First-principles data

| formula | method | remark | substitutional scandium energy relative to the most stable scandium state there [eV] | energy of the Sc–vacancy pair on the Ru lattice sites above the Sc ground-state configuration there [eV] |
|---|---|---|---|---|
| grain-boundary diffusion of Sc along the (10$\bar{1}$2)[1$\bar{2}$10] symmetric tilt boundary of hcp Ru | RPBE | the same calculation in r2SCAN missed its lab check | 0.00 | 1.13 |